Al<sub>3</sub>B<sub>2</sub>P<sub>2</sub>As<sub>3</sub> (No. 160), (11-20) facet, t<sub>film</sub> = 3.7 Å | PBE | mean distance to the nearest neighbour: 2.116 Å | distance between the film's outermost nuclei: 2.667 Å | shortest distance between two atoms: 1.922 Å
Ru2Co3Si5 (P4/mmm), (110) surface, 8.1 Å film | PBEsol | mean distance to the nearest neighbour: 2.342 Å | distance between the film's outermost nuclei: 6.226 Å | shortest distance between two atoms: 2.244 Å
bismuth oxide Bi<sub>2</sub>O<sub>3</sub> (No. 167), (0001) facet, t<sub>film</sub> = 9.2 Å | PBEsol | mean distance to the nearest neighbour: 2.198 Å | distance between the film's outermost nuclei: 8.431 Å | shortest distance between two atoms: 2.097 Å
CoNiGe<sub>2</sub>Si<sub>2</sub> (No. 160), (11-20) facet, t<sub>film</sub> = 3.9 Å | PBEsol | mean distance to the nearest neighbour: 2.309 Å | distance between the film's outermost nuclei: 2.115 Å | shortest distance between two atoms: 2.250 Å
magnesium zinc oxide MgZnO<sub>2</sub> (No. 166), (11-20) facet, t<sub>film</sub> = 4.6 Å | PBE | mean distance to the nearest neighbour: 2.072 Å | distance between the film's outermost nuclei: 2.947 Å | shortest distance between two atoms: 2.027 Å
molybdenum arsenide MoAs (No. 194), (11-20) facet, t<sub>film</sub> = 8.3 Å | PBEsol | mean distance to the nearest neighbour: 2.423 Å | distance between the film's outermost nuclei: 7.608 Å | shortest distance between two atoms: 2.313 Å
CoSe (P4/nmm), sheet, 2 layers | PBE+D3(BJ) | mean distance to the nearest neighbour: 2.304 Å | height between the outermost atoms: 8.213 Å | mean spacing of the layers: 5.312 Å
Fe2PtPd (Pmmm), (110) surface, 6.6 Å film | PBE | mean distance to the nearest neighbour: 2.632 Å | distance between the film's outermost nuclei: 4.442 Å | shortest distance between two atoms: 2.616 Å
scandium indium aluminum nitride Sc<sub>3</sub>In<sub>2</sub>AlN<sub>6</sub> (No. 12), (100) facet, t<sub>film</sub> = 14.3 Å | PBEsol | mean distance to the nearest neighbour: 2.148 Å | distance between the film's outermost nuclei: 12.61 Å | shortest distance between two atoms: 2.016 Å
GeBi<sub>2</sub>Te<sub>4</sub> (No. 166), ultrathin sheet, 1L | rVV10 | mean distance to the nearest neighbour: 3.079 Å | height between the outermost atoms: 11.21 Å | lattice constant a: 4.402 Å
Ca<sub>2</sub>ZnSn intermetallic (No. 38), (010) facet, t<sub>film</sub> = 8.7 Å | PBE | mean distance to the nearest neighbour: 2.932 Å | distance between the film's outermost nuclei: 6.559 Å | shortest distance between two atoms: 2.644 Å
RbSbF6 (R-3), (11-20) surface, 7.7 Å film | r2SCAN | mean distance to the nearest neighbour: 2.008 Å | distance between the film's outermost nuclei: 6.663 Å | shortest distance between two atoms: 1.881 Å